| crystal | system | method | remark | Ga-O bond distance (bond to the leaving group) [Å] |
|---|---|---|---|---|
| aqueous Ga–O cleavage intermediate of GaCl$_2$(H$_2$O)-OGa(OH)$_2$(H$_2$O) (cluster model for Ga$_2$O$_3$) with H$_3$PO$_4$ as the attacking reagent | 3 further explicit waters, etchant at 1 mol/L, a path on which the metal first binds the new group; at this point: with the bond whole and a new group other than water on the metal | B3LYP-D4/C-PCM | a structure keeps a stray imaginary mode | 1.885 |